Calculated properties

| Crystal | Space group | Case | Functional | DOS near EF (about ±0.4 eV) [states/eV per atom] |
|---|---|---|---|---|
| Ag3Zn2Al6 | R-3m | Sn substituting for Zn, 1 in 8 | r²SCAN+D3(BJ)-ATM | 0.311 |
| Hf2Zr2WC5 | R3m | - | r²SCAN+SOC | 0.205 |